DFT results

[rev-vdW-DF2] RuO3(OH)* on Ru(0001) (remark: some starts fell apart, so it may be short-lived): sum of net atomic Bader charges over the adsorbate = -2.02 e, adsorption-induced work function change at a coverage of one adsorbate per 1.02 nm² = -0.07 eV, largest harmonic frequency of the adsorbed species = 3488 cm-1
[r²SCAN+rVV10] SiH3(NMe2) adsorbed on Ge(100)-(2×1), with one H on each dimer atom, coverage 0.78 × 10¹⁴ cm⁻², molecular state: adsorbate charge state from Bader charge analysis (net charge, electron gain negative) = -0.02 e, VL shift upon adsorption = -0.19 eV
[r²SCAN+rVV10] (benzene)(1,3-cyclohexadiene)ruthenium adsorbed on hydroxylated monoclinic ZrO2(-111), with 4.5 bridging OH per nm², coverage 0.75 × 10¹⁴ cm⁻², molecular state: adsorbate charge state from Bader charge analysis (net charge, electron gain negative) = 0.03 e, VL shift upon adsorption = -0.50 eV
[rev-vdW-DF2] CH3C(C)OH adsorbed on Ru/Si-terminated CsCl-type RuSi(110): sum of net atomic Bader charges over the adsorbate = -0.86 e, adsorption-induced work function change at a coverage of one adsorbate per 0.97 nm² = -0.41 eV, largest harmonic frequency of the adsorbed species = 3304 cm-1
[rev-vdW-DF2] CH3CH adsorbed on the N termination of epsilon-TaN(10-11): sum of net atomic Bader charges over the adsorbate = -0.80 e, adsorption-induced work function change at a coverage of one adsorbate per 1.12 nm² = -0.34 eV, largest harmonic frequency of the adsorbed species = 3012 cm-1
[rev-vdW-DF2] Ti(CH2)(CH3)Cp2 adsorbed on Si/Ti-terminated C54-TiSi2(131) (axes a < b < c): sum of net atomic Bader charges over the adsorbate = -1.04 e, adsorption-induced work function change at a coverage of one adsorbate per 1.84 nm² = -0.80 eV, largest harmonic frequency of the adsorbed species = 3158 cm-1
[r²SCAN+rVV10] Al(CH3)2Cl/W(110) (clean surface), coverage 0.88 × 10¹⁴ cm⁻², molecular state (remark: at best metastable, as a reacted form is lower in r2SCAN+rVV10): adsorbate charge state from Bader charge analysis (net charge, electron gain negative) = -0.02 e, Φ(with adsorbate) − Φ(without adsorbate) = -0.34 eV
[rev-vdW-DF2] CH3C(CH)OH adsorbed on Ni(111): sum of net atomic Bader charges over the adsorbate = -0.22 e, adsorption-induced work function change at a coverage of one adsorbate per 0.85 nm² = -0.71 eV, largest harmonic frequency of the adsorbed species = 3179 cm-1
[rev-vdW-DF2] Sc(C2H5)Cl2 adsorbed on the Al/Sc termination of Al3Sc(111): sum of net atomic Bader charges over the adsorbate = -0.54 e, adsorption-induced work function change at a coverage of one adsorbate per 1.16 nm² = -0.10 eV, largest harmonic frequency of the adsorbed species = 2996 cm-1
[rev-vdW-DF2] surface-bound CCHCHCHC on silicon-terminated Mo5Si3(110): sum of net atomic Bader charges over the adsorbate = -3.36 e, adsorption-induced work function change at a coverage of one adsorbate per 1.01 nm² = -0.33 eV, largest harmonic frequency of the adsorbed species = 3054 cm-1
[r²SCAN+rVV10] trisilylamine adsorbed on amorphous Al2O3 with 7.2 F per nm², coverage 0.90 × 10¹⁴ cm⁻², molecular state (remark: one small patch, and a learned potential made the glass; the surface is metastable, as it has a lower form): adsorbate charge state from Bader charge analysis (net charge, electron gain negative) = 0.07 e, VL shift upon adsorption = -1.00 eV
[r²SCAN+rVV10] acetylacetone (enol) adsorbed on Si(100)-(2×1), with one H on each dimer atom, coverage 0.85 × 10¹⁴ cm⁻², molecular state (remark: at best metastable, as a reacted form is lower in r2SCAN+rVV10): adsorbate charge state from Bader charge analysis (net charge, electron gain negative) = -0.04 e, VL shift upon adsorption = -0.87 eV
[rev-vdW-DF2] N(CH3)2 adsorbed on the Hf/N termination of HfN(100) (remark: the program warned about an electronic state): sum of net atomic Bader charges over the adsorbate = -0.64 e, adsorption-induced work function change at a coverage of one adsorbate per 1.03 nm² = 0.06 eV, largest harmonic frequency of the adsorbed species = 2896 cm-1
[rev-vdW-DF2] surface-bound CH3C(CH3)N on silicon-terminated Mo3Si(110): sum of net atomic Bader charges over the adsorbate = -0.77 e, adsorption-induced work function change at a coverage of one adsorbate per 1.35 nm² = -0.65 eV, largest harmonic frequency of the adsorbed species = 3033 cm-1
[rev-vdW-DF2] CH3N on Si-terminated MnP-type RhSi(011), axes b < a < c: sum of net atomic Bader charges over the adsorbate = -1.01 e, adsorption-induced work function change at a coverage of one adsorbate per 1.58 nm² = -0.15 eV, largest harmonic frequency of the adsorbed species = 2963 cm-1
[rev-vdW-DF2] SiHI2 adsorbed on Si-terminated ZrSi2(021) (axes c < a < b): sum of net atomic Bader charges over the adsorbate = -0.38 e, adsorption-induced work function change at a coverage of one adsorbate per 0.92 nm² = -0.13 eV, largest harmonic frequency of the adsorbed species = 1723 cm-1